Computed values

crystal, symmetry, case, theory, remark, result
rhombohedral KCrSe2, R3m, -, PBEsol, -, largest on-site spin moment 2.983 μB
monoclinic Rb2CoF5, C2/m, -, PBE+U, -, largest on-site spin moment 3.230 μB
rhombohedral ScBiMn2O6, R3, uniaxial strain ∥ [0001]: +1.2%, PBE0, -, largest on-site spin moment 4.282 μB
orthorhombic MnNbO4, Cmmm, -, LDA, not the ground state, largest on-site spin moment 3.522 μB
monoclinic manganous chloride, C2/m, -2.4% biaxial strain parallel to (001), LDA, -, largest on-site spin moment 4.440 μB
tetragonal LiSrMn2F8, I422, -, r²SCAN, -, largest on-site spin moment 4.210 μB
orthorhombic Y2FeO4, Pbca, -, r²SCAN, -, largest on-site spin moment 3.570 μB
MnBi2Te4, -, "atomically thin sheet, biaxial in-plane strain ε = +0.8%", PBEsol, -, largest on-site spin moment 4.060 μB; strain energy 0.648 meV atom⁻¹; mean normal membrane stress (tension positive) 0.753 N/m
rhombohedral Bi2FeAlO6, R-3, +1% biaxial strain parallel to (0001), HSE06, -, largest on-site spin moment 4.216 μB
CuGaF4, Cmmm, on the lattice of CuInF4, PBEsol, -, largest on-site spin moment 0.100 μB
tetragonal NaGdO2, I41/amd, +3% biaxial strain parallel to (001), r²SCAN, -, largest on-site spin moment 6.861 μB
tetragonal SrNi2AuGe, P4/nmm, -, PBE, -, largest on-site spin moment 0.000 μB
hexagonal gadolinium sesquioxide, -, -, optB86b-vdW+U, -, largest on-site spin moment 6.842 μB
tetragonal Mg4CuO5, I4/m, -, HSEsol, -, largest on-site spin moment 0.772 μB
orthorhombic TaNb2Fe3Si3, Ima2, -, PBE, -, largest on-site spin moment 1.510 μB
monoclinic Sr4LaV5O15, C2/m, -, PBE+U, -, largest on-site spin moment 1.400 μB
cubic MnIr3O4F6, Fm-3m, -, PBE+U, -, largest on-site spin moment 4.730 μB
tetragonal Ba2ZrMnO6, P4/mmm, -, PBEsol, -, largest on-site spin moment 2.888 μB
GdAu4Ge2, P42/mmc, -, PBE+U, -, largest on-site spin moment 6.910 μB
monoclinic CdMn2ZnTe4, Pm, -, PBEsol, -, largest on-site spin moment 4.196 μB
hexagonal Zr3Co3Ge2Si, P-6, -, r²SCAN, doubtful, largest on-site spin moment 1.136 μB
orthorhombic Sr4FeWO8, Cmmm, -, PBE+U, -, largest on-site spin moment 3.730 μB
triclinic BaFe2N2O8, P1, -, PBE+U, -, largest on-site spin moment 3.720 μB
hexagonal TiClF, P63/mmc, -, HSE06, -, largest on-site spin moment 0.904 μB